Computed values

C (space group Fd-3m), Al on C's site next to Mg on C's site, charge 0, spin 1/2, about Cs symmetry, nucleus: C with 4 C at 1.53 to 1.55 Å, 2.43 Å from the atom with the most spin, mean of 4 alike by DD-PBE0 on HSE06 geometries → isotropic ¹³C hyperfine coupling constant 10.1 MHz, axial component b of the carbon-13 hyperfine tensor (A∥ = a + 2b) 3.02 MHz, spin density integrated over the atom's Voronoi cell 0.020 electrons
β-Si₃N₄(0001) slab capped with 6.0 NH₂/nm² and 6.0 NH/nm², etch step (*N)SiF3 + HCl(g) + NH3(g) → *NH + NH3(g) + SiClF3(g) (HCl breaking the last Si-N back bond, with NH3 as the proton's relay; once the site has reacted with 2 HF), 1.50 nm² cell by HSE06-D3(BJ)//r2SCAN+rVV10 with a CCSD(T) cluster correction (remark: not checked against measurements; a proton is already shared or passed in the adsorbed state) → E(slab with both reactants co-adsorbed) − E(slab) − ΣE(isolated molecules) -1.43 eV
clean (0001) surface of Re, reaction H2O → OH* + H* (dissociative adsorption), 1.05 nm² cell by transition-state theory on rev-vdW-DF2//r2SCAN+rVV10 (remark: r2SCAN+rVV10 missed its lab check on barriers) → log10 of the number of barrier crossings per second per free site from the gas at 1 Torr, 100 °C 2.0, log10 of the number of barrier crossings per second per free site from the gas at 1 Torr, 200 °C 2.1, log10 of the number of barrier crossings per second per free site from the gas at 1 Torr, 300 °C 2.2, log10 of the number of barrier crossings per second per free site from the gas at 1 Torr, 400 °C 2.3, log10 of the rate constant in s⁻¹ from the adsorbed state at 100 °C 4.9, log10 of the rate constant in s⁻¹ from the adsorbed state at 200 °C 6.4
Al₃Ni₂ (space group P3̄m1, No. 164), Hf_{Ni} by optB86b-vdW on r2SCAN geometries (remark: not checked against measurements; may not be converged with the cell's size) → Hf impurity formation energy, referenced to bulk Hf and bulk Ni 3.87 eV